RaAgSCl (space group P4/nmm) by PBEsol → harmonic average of the effective mass of holes over crystal directions 1.308 m_e, shear modulus (VRH average) 15.96 GPa, aggregate Young's modulus Y (VRH) 42.67 GPa, elastic stiffness coefficient c11 62.52 GPa, elastic stiffness coefficient c12 30.41 GPa
trigonal CrCs2I6Na (space group #164) by r2SCAN → harmonic average of the effective mass of holes over crystal directions 1.117 m_e, largest on-site spin moment 3.220 Bohr magnetons
perovskite F3KNi (space group #221) by r2SCAN (remark: doubtful) → harmonic average of the effective mass of holes over crystal directions 8.232 m_e
O4SiZn2 phase II, uniaxially strained by -2% along [001] by LDA (remark: doubtful) → harmonic average of the effective mass of holes over crystal directions 2.923 m_e
hexagonal As2Ba3BiNa3 (space group #189), pressurized to 3 GPa by PBEsol → harmonic average of the effective mass of holes over crystal directions 0.210 m_e
LaTaO4 (space group Pbca), +2.4% biaxial strain in the (001) plane, other dimensions held by r2SCAN → harmonic average of the effective mass of holes over crystal directions 1.018 m_e, ΔE vs. the undeformed cell 18.90 meV/atom, mean in-plane stress (negative in compression) 8.224 GPa
ZrPd2O6 (space group P-31m) by r2SCAN → harmonic average of the effective mass of holes over crystal directions 1.438 m_e, shear modulus (VRH average) 92.84 GPa, aggregate Young's modulus Y (VRH) 243.8 GPa, elastic stiffness coefficient c11 355.8 GPa, elastic stiffness coefficient c12 173.9 GPa
tetragonal B4BiP3 (space group #121) by r2SCAN → harmonic average of the effective mass of holes over crystal directions 0.258 m_e, shear modulus (VRH average) 137.5 GPa, aggregate Young's modulus Y (VRH) 312.5 GPa, elastic stiffness coefficient c11 291.9 GPa, elastic stiffness coefficient c12 66.94 GPa
LiSbO3 (space group R-3c) by r2SCAN → harmonic average of the effective mass of holes over crystal directions 2.315 m_e
Ruddlesden-Popper O4SnSr2 (space group #139) by PBEsol → harmonic average of the effective mass of holes over crystal directions 1.311 m_e
monoclinic C26H10F4S4 (space group #14) by GAM (remark: doubtful) → harmonic average of the effective mass of holes over crystal directions 5.240 m_e
tetragonal Br12K4Pb3Sn (space group #87) by r2SCAN → harmonic average of the effective mass of holes over crystal directions 0.237 m_e
trigonal Cd2Mg3Te6Zn (space group #156) by PBEsol → harmonic average of the effective mass of holes over crystal directions 0.313 m_e, shear modulus (VRH average) 13.06 GPa, aggregate Young's modulus Y (VRH) 35.28 GPa, elastic stiffness coefficient c11 57.63 GPa, elastic stiffness coefficient c12 32.29 GPa
V2Se3SH2 (space group Cm) by TASK → harmonic average of the effective mass of holes over crystal directions 1.250 m_e
triclinic C18H16N2O4 (space group #2), pressurized to 1.5 GPa by rVV10 (remark: doubtful) → harmonic average of the effective mass of holes over crystal directions 4.133 m_e
ZrTeS4 (space group P2/m) by r2SCAN+D3(BJ) → harmonic average of the effective mass of holes over crystal directions 0.215 m_e, shear modulus (VRH average) 23.57 GPa, aggregate Young's modulus Y (VRH) 57.88 GPa, Poisson's ratio from the Hill-averaged bulk and shear moduli 0.228
C12H9NOS2 (space group P21/c) by LDA → harmonic average of the effective mass of holes over crystal directions 1.599 m_e
triclinic C7H6N4Se (space group #2) by r2SCAN+D3(BJ) (remark: doubtful) → harmonic average of the effective mass of holes over crystal directions 2.349 m_e
GaAl4As2Sb3 (space group I-4m2), -1.5% biaxial strain in the (001) plane, other dimensions held by r2SCAN+D4 → harmonic average of the effective mass of holes over crystal directions 0.211 m_e, ΔE vs. the undeformed cell 5.545 meV/atom, mean in-plane stress (negative in compression) -2.292 GPa
orthorhombic AsPZn (space group #24) by PBEsol → harmonic average of the effective mass of holes over crystal directions 0.212 m_e
monoclinic Ag2S2SiTe2Zn (space group #5) by PBEsol (remark: doubtful) → harmonic average of the effective mass of holes over crystal directions 0.295 m_e
orthorhombic HgLi2S2Se2Si (space group #40) by PBEsol → harmonic average of the effective mass of holes over crystal directions 0.462 m_e, energy relative to the Fmm2 ordering 9.747 meV/atom
orthorhombic CSe2 (space group #60) by LDA → harmonic average of the effective mass of holes over crystal directions 0.543 m_e
hexagonal AgF2H (space group #194), (0001) in-plane biaxial strain of +2.4% by PBEsol (remark: doubtful) → harmonic average of the effective mass of holes over crystal directions 4.465 m_e